crystal; symmetry; case; theory; quadrupole coupling eQVzz/h of ⁶⁹Ga [MHz]; net spin on the atom (in its Voronoi cell) [electrons]
GaN; -; germanium replacing gallium next to calcium replacing gallium, charge +1, spin 1/2, about C1 symmetry, nucleus: Ga with 4 N at 1.93 to 1.95 Å, 3.37 Å from the atom with the most spin; PBEsol on HSE06 geometries; -2.52; -0.001
beta-Ga2O3; C2/m; Fe on Ga's site next to In on Ga's site, charge 0, spin 5/2, on the Ga site with 6 O at a mean 2.00 Å and the Ga site with 6 O at a mean 2.00 Å, about C1 symmetry, nucleus: Ga with 4 O at 1.82 to 1.85 Å, 3.35 Å from the atom with the most spin; DD-PBE0 on HSE06 geometries; 12.9; 0.007